Simulation summary

1. CaCu₂ZrS₄ in Pc: PBE (remark: doubtful: it includes the strain energy of another functional's geometry) formation energy -1.11 eV/atom
2. Co2PdGe in Fm-3m: r²SCAN (remark: doubtful) formation energy 0.03 eV/atom
3. Rb2TlVF6 in P-1: PBE+U formation energy -2.96 eV/atom
4. Nb₂WHfO₈ in C2/m: PBEsol (remark: doubtful: it includes the strain energy of another functional's geometry) formation energy -2.69 eV/atom